Simulation summary

Crystal & System & Method & Remark & Result \\
\hline
a free-standing (001) film of 6 cation layers cut from antipolar orthorhombic (Pbca) ZrO2 & indexed on a 10.1 × 5.3 × 5.1 Å cell, at +3% biaxial strain, bare & r2SCAN+rVV10 & not checked against measurements & mean cation q$_{Bader}$ (cation layer 1 from the surface, two-face average) 2.58 e; mean cation q$_{Bader}$ (cation layer 2 from the surface, two-face average) 2.67 e; mean cation q$_{Bader}$ (cation layer 3 from the surface, two-face average) 2.68 e \\
freestanding Hf$_{0.5}$Zr$_{0.5}$O$_2$ membrane with (100) faces and 2 cation layers, derived from the centrosymmetric Pbcn polymorph & Miller indices referred to a 4.9 × 5.7 × 5.2 Å cell, alternating Hf and Zr planes, clean surface & r2SCAN+rVV10 & not checked against measurements; the film left that phase as it relaxed, and what it became depends on the search & mean cation q$_{Bader}$ (cation layer 1 from the surface, two-face average) 2.61 e \\
substrate-free HfO$_2$ film 5 cation layers thick, cut parallel to the (101) plane of the tetragonal P42/nmc crystal & Miller indices referred to a 3.6 × 3.6 × 5.2 Å cell, NH substituted for O, 4 per 45 Å² surface cell on each side & r2SCAN+rVV10 & not checked against measurements; it may have no barrier to the lower form; only metastable & mean cation q$_{Bader}$ (cation layer 1 from the surface, two-face average) 2.59 e; mean cation q$_{Bader}$ (cation layer 2 from the surface, two-face average) 2.68 e; mean cation q$_{Bader}$ (cation layer 3 from the surface, two-face average) 2.68 e \\